Computed values

formula; symmetry; case; functional; remark; computed band gap [eV]
TaTi5Sb2; P-4m2; uniaxially strained by -2% along [001]; v2-sregTM; -; 0.00
MnAg2SeO6; R3; -; PBEsol; doubtful: two programs disagree under PBEsol; 0.00
CuCoIrTi; F-43m; -; PBEsol+SOC; -; 0.00
AgNi2Pd4Co; P4mm; -; PBEsol; -; 0.00